- MnGeO4 (space group I41md): DFT-PBEsol calculated Eg^dir 0.64 eV
- GeRuO4 (space group I41md): hybrid DFT (HSE06) calculated Eg^dir 2.17 eV, density 6.67 g/cm3
- PdTlCl3 (space group Cmcm): hybrid DFT (HSE06) calculated Eg^dir 2.30 eV, density 5.51 g/cm3
- CaZrF6 (calcium hexafluorozirconate) (space group Cmcm): hybrid DFT (HSE06) calculated Eg^dir 9.28 eV, density 2.36 g/cm3, energy relative to competing phases 41 meV/atom
- CaS2O6 (space group P21/c): hybrid DFT (HSE06) calculated Eg^dir 7.50 eV
- BaCu3AsS (space group P3m1): hybrid DFT (HSE06) calculated Eg^dir 1.79 eV
- VFeO3 (space group R-3): r2SCANh calculated Eg^dir 1.22 eV, density 5.14 g/cm3
- Au2TlKI4 (space group I422): hybrid DFT (HSE06) calculated Eg^dir 3.46 eV
- CdSiP2 (space group I-42d): DFT-PBE calculated Eg^dir 1.42 eV; vs measured: smallest direct gap 2.71 eV (300 K, reflectance spectra)
- RbFeF4 (space group Pbcm): r2SCAN+U calculated Eg^dir 3.57 eV
- Cd2GeSe4 (space group Pnma): HSEsol calculated Eg^dir 1.30 eV, density 5.77 g/cm3, energy relative to competing phases 44 meV/atom
- W2Te3Se (space group R3m): hybrid DFT (HSE06) calculated Eg^dir 1.39 eV
- ZrNa6O5 (space group I4mm): hybrid DFT (HSE06) calculated Eg^dir 4.08 eV, density 3.22 g/cm3, energy relative to competing phases 11 meV/atom
- PtBr2 (space group Pnnm): hybrid DFT (HSE06) calculated Eg^dir 2.58 eV
- CuLi2BN2 (space group P42/mnm): hybrid DFT (HSE06) calculated Eg^dir 3.67 eV
- LiH2PO4 (space group C2): hybrid DFT (HSE06) calculated Eg^dir 8.06 eV
- TaAcRa2O6 (space group I4/m): hybrid DFT (HSE06) calculated Eg^dir 5.15 eV
- LiSbO3 (lithium antimonate) (space group R3c): DFT (r2SCAN) calculated Eg^dir 2.89 eV
- Tl3CrBrCl4 (space group I4/mcm): r2SCAN+U+rVV10 calculated Eg^dir 1.27 eV
- AgZnNbSe4 (space group P-42m): hybrid DFT (HSE06) calculated Eg^dir 1.23 eV
- GdBO3 (gadolinium borate) (space group P21/m): DFT (r2SCAN) calculated Eg^dir 4.15 eV
- Pt2CoO6 (space group P-31m): DFT (r2SCAN) calculated Eg^dir 0.68 eV
- V2Ag3F14 (space group C2/m): r2SCAN+U calculated Eg^dir 0.41 eV
- GaNaBr2Cl2 (space group Fmm2): r2SCAN+rVV10 calculated Eg^dir 4.53 eV